Au4 Mg2 S3 Se5 in P1, no. 1 by optPBE-vdW (remark: doubtful) → hole effective mass m_h* harmonically averaged over directions 0.893 m₀
Ga1 H4 In1 Na2 in Amm2, no. 38 by SOGGA11 → theoretical VBM–CBM gap 1.03 eV
Au2CuAl in P4/mmm, on the lattice of Pt2CuAl by HSE06 → theoretical VBM–CBM gap 0.00 eV
In2 Mg1 O6 Sn1 in P3̄m1, no. 164 by SOGGA11 (remark: doubtful: it includes the strain energy of another functional's geometry) → heat of formation -1.23 eV atom⁻¹
Cs2 F6 Li3 Na1 in C2, no. 5 by r2SCAN+D3(BJ)-ATM (remark: doubtful: the cell and its end members may not have kept one structure) → mixing energy relative to CsNa₂F₃ and CsLi₂F₃ in the Immm structure 3.682 meV/atom
Ag2 Cu1 W1 in P4/mmm, no. 123 by SevenNet-l3i5 (machine-learned potential) → heat of formation 0.44 eV atom⁻¹
Rb2PbSe2O8 in R-3m by HSE06 → theoretical VBM–CBM gap 5.27 eV
Br1 Cl3 Sn1 in Pmn2₁, no. 31, at p = 4.5 GPa by r2SCAN+D3(BJ) → volume per atom 25.4 Å³ per atom
Au2 Mg1 Ta1 in Pmmm, no. 47 by PBEsol → electron-phonon resistivity at 300 K 13.3 uOhm cm
Cu4 K3 O4 Rb1 in Imm2, no. 44 by r2SCAN+D4 → mixing energy relative to KCuO and RbCuO in the Cmcm structure 5.062 meV/atom
N2 Se1 Zr2 in P6₃/mmc, no. 194, (0001) plane strained biaxially by +1% by v2-sregTM → theoretical minimum direct band gap 1.581 eV
Co1 La3 Sn1 in Pm3̄m, no. 221 by PBEsol+SOC → theoretical VBM–CBM gap 0.00 eV
Co2CuAl3 in Cmmm by r2SCAN → min. optical phonon freq. at Γ (imag. as negative) 95.81 cm⁻¹
ordered Ta₂.₅Nb₁.₅Pt in Amm2, no. 38 by r2SCAN → D(E) averaged from about 0.4 eV below to about 0.4 eV above E_F 0.989 states/eV per atom, maximum zone-centre phonon frequency ω_max of the modelled cell 220.5 cm⁻¹, mixing energy relative to Nb₄Pt and Ta₄Pt in the Fmmm structure 4.430 meV/atom
Cr4C5 in I4/m by PBEsol+DMFT → theoretical VBM–CBM gap 0.00 eV
β-BiAsO₄ by mTASK → theoretical minimum direct band gap 4.625 eV